Calculated properties

Mo₂W₂Ge₃Si₅ in Pm, no. 6, +2% uniaxial strain along [010] / DFT (LDA) (remark: doubtful: the average over energy may be far from the value at the Fermi level itself, and can even change the other way) / density of states within about 0.4 eV of the Fermi level 0.171 states/eV per atom
CoNi4Si10 in I4/m, -1% biaxial strain in the (001) plane / DFT (LDA) / density of states within about 0.4 eV of the Fermi level 0.224 states/eV per atom
Ga3V3N8 in P-6, +2% biaxial strain in the (0001) plane / DFT-PBEsol (remark: doubtful) / density of states within about 0.4 eV of the Fermi level 0.153 states/eV per atom
VTaN₂ in P-6, no. 174, +2% biaxial strain in the (0001) plane / vdW-DF-cx / density of states within about 0.4 eV of the Fermi level 0.237 states/eV per atom
ordered Ta₀.₅Nb₀.₅C in P-6, no. 174 / DFT-PBE / density of states within about 0.4 eV of the Fermi level 0.524 states/eV per atom
Sn₃Si₅C₄Ge₄ in P3m1, no. 156, at 5 GPa / LAK / density of states within about 0.4 eV of the Fermi level 0.110 states/eV per atom
Fe3CoNi8 in P2/m / DFT (r2SCAN) / density of states within about 0.4 eV of the Fermi level 0.560 states/eV per atom / spin polarisation near the Fermi level -47.51 % / largest spin moment on one atom 3.197 μB
Cu (copper) in Fm-3m, no. 225 / DFT (LDA) / density of states within about 0.4 eV of the Fermi level 0.316 states/eV per atom
ZrSi₇C₅Ge₃ in Pm, no. 6 / LAK / density of states within about 0.4 eV of the Fermi level 0.099 states/eV per atom
Co₄NbTi in R-3m, no. 166, +2.25% shear strain between [1-100] and [0001] / DFT (r2SCAN) / density of states within about 0.4 eV of the Fermi level 1.328 states/eV per atom / energy relative to the unstrained cell 2.131 meV/atom / shear stress 2.475 GPa
GeInSb₃Te₇ in P3m1, no. 156 / DFT-PBE / density of states within about 0.4 eV of the Fermi level 0.198 states/eV per atom
NiIrRu₂Si₈ in R3m, no. 160 / DFT (r2SCAN) / density of states within about 0.4 eV of the Fermi level 0.348 states/eV per atom
SnTiZr₂S₈ in P2/m, no. 10, +1.5% uniaxial strain along [100] / LDA (VWN) / density of states within about 0.4 eV of the Fermi level 0.156 states/eV per atom
spinel VMg₂O₄, spins alternating (001) planes / DFT-PBEsol (remark: doubtful: the average over energy may be far from the value at the Fermi level itself, and can even change the other way) / density of states within about 0.4 eV of the Fermi level 0.383 states/eV per atom
SnRe₃S₆Se₂ in Pm, no. 6 / optB88-vdW / density of states within about 0.4 eV of the Fermi level 0.342 states/eV per atom
Sn7Ge3Si6 in Pm, -1.5% biaxial strain in the (010) plane / DFT-PBEsol / density of states within about 0.4 eV of the Fermi level 0.159 states/eV per atom / energy relative to the unstrained cell 4.094 meV/atom / mean in-plane stress, positive in tension -1.627 GPa
HfZrTiN3 in P3m1 / DFT (LDA) / density of states within about 0.4 eV of the Fermi level 0.334 states/eV per atom
CuO (cupric oxide), nanosheet / DFT-PBEsol / density of states within about 0.4 eV of the Fermi level 0.455 states/eV per atom
ordered SnSe₁.₂₅Te₀.₇₅ in Pm, no. 6, on the lattice of W4Se5Te3 / rev-vdW-DF2 / density of states within about 0.4 eV of the Fermi level 0.402 states/eV per atom
MoTaS₂Se₂ in P3m1, no. 156 / DFT (LDA) (remark: doubtful) / density of states within about 0.4 eV of the Fermi level 0.349 states/eV per atom
Mo₃NbS₇Se in Pm, no. 6, +1.5% biaxial strain in the (001) plane / r²SCAN+D3(BJ) / density of states within about 0.4 eV of the Fermi level 0.267 states/eV per atom / energy relative to the unstrained cell 6.457 meV/atom / mean in-plane stress, positive in tension 3.863 GPa
PdCoSi₄ in R-3m, no. 166, -3% uniaxial strain along [0001], other dimensions held / AM05 (remark: doubtful: the average over energy may be far from the value at the Fermi level itself, and can even change the other way) / density of states within about 0.4 eV of the Fermi level 0.210 states/eV per atom
Ga₃In₃N₄As₂ in P3m1, no. 156, -1% biaxial strain in the (10-10) plane / DFT-PBE / density of states within about 0.4 eV of the Fermi level 0.075 states/eV per atom / energy relative to the unstrained cell 2.049 meV/atom / mean in-plane stress, positive in tension -1.819 GPa
lautite (CuAsS), -0.5% biaxial strain in the (010) plane / DFT (r2SCAN) / density of states within about 0.4 eV of the Fermi level 0.077 states/eV per atom / energy relative to the unstrained cell 0.549 meV/atom / mean in-plane stress, positive in tension -0.770 GPa